First-principles data

With DFT (LDA), we obtain for CoMnB (Pnma) (keeping the MnCoP lattice) a density of states within about 0.4 eV of the Fermi level of 0.809 states/eV per atom, a spin polarisation near the Fermi level of -13.55 % and a largest spin moment on one atom of 3.361 μB.
With WC, we obtain for CdCa$_{2}$Ge (Fmmm) a density of states within about 0.4 eV of the Fermi level of 0.400 states/eV per atom.
With DFT-r2SCAN, we obtain for Ta2NbN3 (P-62m) (-1.5% biaxial strain in the (0001) plane) a density of states within about 0.4 eV of the Fermi level of 0.059 states/eV per atom.
With LAK, we obtain for Pb$_{5}$SnC$_{4}$Ge$_{2}$ (P3m1) (at 2 gigapascals) a density of states within about 0.4 eV of the Fermi level of 0.212 states/eV per atom.
Calculations on Pb$_{3}$PtP$_{2}$ (P1) with DFT-PBE yield a density of states within about 0.4 eV of the Fermi level of 0.393 states/eV per atom.
Calculations on W$_{4}$SeTe$_{7}$ (Pm) ((001) in-plane biaxial strain of +4.5%) with r2SCAN+D3(BJ) yield a density of states within about 0.4 eV of the Fermi level of 0.315 states/eV per atom, an energy relative to the unstrained cell of 49.58 meV/atom and a mean in-plane stress, positive in tension of 6.327 GPa.
With AM05, we obtain for RuIr3O8 (R-3) (remark: doubtful) a density of states within about 0.4 eV of the Fermi level of 0.581 states/eV per atom.
With DFT (LDA), we obtain for In$_{3}$AuNi$_{2}$ (Cccm) (at 2.5 gigapascals) a density of states within about 0.4 eV of the Fermi level of 0.438 states/eV per atom.
Calculations on GeSi$_{5}$C$_{5}$Sn (P3m1) (ε$_{biax}$ = +2.4% in the (0001) plane, all other strains zero) with GFN1-xTB (tight binding) yield a density of states within about 0.4 eV of the Fermi level of 0.263 states/eV per atom.
Calculations on Nb$_{5}$P$_{6}$ (P6$_{3}$/mcm) ((0001) in-plane biaxial strain of +0.75%) with DFT-PBEsol yield a density of states within about 0.4 eV of the Fermi level of 0.454 states/eV per atom, an energy relative to the unstrained cell of 1.244 meV/atom and a mean in-plane stress, positive in tension of 1.761 GPa.
Calculations on ReMo$_{3}$S$_{6}$Se$_{2}$ (P3m1) with PBE+D3(BJ) yield a density of states within about 0.4 eV of the Fermi level of 0.217 states/eV per atom.
With GFN1-xTB (tight binding), we obtain for ReW$_{3}$S$_{6}$Se$_{2}$ (P3m1) (remark: doubtful: it relaxed to a cell whose proportions differ from the given one's by over 8%) a density of states within about 0.4 eV of the Fermi level of 0.262 states/eV per atom, a shear modulus (Hill average) of 25.97 GPa, a Young's modulus (Hill average) of 67.21 GPa, an elastic constant C11 of 141.4 GPa, an elastic constant C12 of 49.32 GPa and an elastic constant C13 of 13.59 GPa.
Calculations on scheelite-type yttrium chromate(V) with SCAN yield a density of states within about 0.4 eV of the Fermi level of 0.236 states/eV per atom, a spin polarisation near the Fermi level of 99.99 % and a largest spin moment on one atom of 1.001 μB.
Calculations on CrPdO$_{2}$ (C2/m) (-1.5% axial strain in the [010] direction) with DFT (LDA) (remark: doubtful: the average over energy may be far from the value at the Fermi level itself, and can even change the other way) yield a density of states within about 0.4 eV of the Fermi level of 0.418 states/eV per atom.
With DFT-PBE, we obtain for Ni$_{7}$IrGe$_{2}$Si$_{6}$ (Pm) (ε$_{biax}$ = +3% in the (001) plane, all other strains zero) a density of states within about 0.4 eV of the Fermi level of 0.321 states/eV per atom, an energy relative to the unstrained cell of 25.77 meV/atom and a mean in-plane stress, positive in tension of 9.848 GPa.
Calculations on Si11C (Cm) (+4.5% shear strain between [010] and [001]) with DFT-r2SCAN yield a density of states within about 0.4 eV of the Fermi level of 0.061 states/eV per atom, an energy relative to the unstrained cell of 7.586 meV/atom and a shear stress of 2.957 GPa.